Rb₄SSe(112̄0) slab [R3̄m], 11.0 Å thin film by PET-MAD-S 1.6 (machine-learned potential) => γ_surf 0.26 J m⁻²